First-principles data

PtZr5 [Cmmm] by r2SCAN → ΔHf -0.33 eV atom⁻¹
ZnRuLa [P2_1/c] by r2SCAN → ΔHf -0.28 eV atom⁻¹
InAuNb2 [I4/mmm] by r2SCAN → ΔHf -0.18 eV atom⁻¹
C14H16N2O2S [P-1] by r²SCAN+rVV10 → ΔHf -0.17 eV atom⁻¹
C2H3AgN4 [C2/c] by r²SCAN+rVV10 → ΔHf 0.11 eV atom⁻¹
Mn2NiCl6 [C2/m] by r²SCAN+U+rVV10 → ΔHf -1.43 eV atom⁻¹
ReK6P4 [P6_3mc] by r²SCAN+rVV10 → ΔHf -0.49 eV atom⁻¹
AgCa2 [I4/mcm] by r2SCAN → ΔHf -0.22 eV atom⁻¹
NiMnCaAs2 [I-4m2] by r2SCAN → ΔHf -0.72 eV atom⁻¹
InPt2Y [Amm2] by r2SCAN → ΔHf -1.02 eV atom⁻¹
PtAl3 [Cmcm] by r2SCAN → ΔHf -0.68 eV atom⁻¹
V4Zr2Ge3C3 [C2/c] by r2SCAN → ΔHf -0.65 eV atom⁻¹
CoAsO4 [Imma] by r²SCAN+U → ΔHf -1.25 eV atom⁻¹
Ni5Se6O16H2Cl4 [C2/c] by r²SCAN+U → ΔHf -1.03 eV atom⁻¹
AlMn6Ge [Pm-3] by r2SCAN → ΔHf -0.10 eV atom⁻¹
MgCu3Ga3 [R-3] by r2SCAN → ΔHf -0.13 eV atom⁻¹